Computed values

r2SCAN run on hexagonal Zr5Sn4 [P63/mcm, #193] finished: magnetic moment = 0.0 μB per atom
r2SCAN run on hexagonal InNbS2 [P-6m2, #187] finished: volume = 21 Å³ per atom